- Y2.5Hf2.5Ge4 (Pnma), substitutionally disordered alloy: DFT (r2SCAN) mixing enthalpy 82.4 meV atom⁻¹, Ω (regular solution model) 0.593 eV per shared site, theoretical density 8.33 g/cm^3, volume in excess of the Vegard's law prediction -0.5 %
- LuP0.5V0.5O4 (I41/amd), substitutionally disordered alloy: DFT (r2SCAN) mixing enthalpy 4.0 meV atom⁻¹, Ω (regular solution model) 0.097 eV per shared site, theoretical density 6.40 g/cm^3, volume in excess of the Vegard's law prediction 0.1 %
- V1.5Al0.5O3 (C2/c), random alloy: r²SCAN+U mixing enthalpy 27.4 meV atom⁻¹, Ω (regular solution model) 0.365 eV per shared site, net magnetic spin moment μ_spin 0.00 μB/atom, theoretical density 4.70 g/cm^3, volume in excess of the Vegard's law prediction 0.4 %
- HfCo0.267Rh0.733 (Pm-3m), substitutionally disordered alloy: DFT (r2SCAN) mixing enthalpy 1.1 meV atom⁻¹, Ω (regular solution model) 0.012 eV per shared site, net magnetic spin moment μ_spin 0.22 μB/atom, theoretical density 13.21 g/cm^3, volume in excess of the Vegard's law prediction 0.5 %